First-principles data

orthorhombic ordered AlOBr0.5Cl0.5 (space group Pmm2, no. 25) by r²SCAN -> magnetic moment 0.0 μB/atom
Ag4PbSnTe4 (space group P4mm) by HSEsol -> magnetic moment 0.0 μB/atom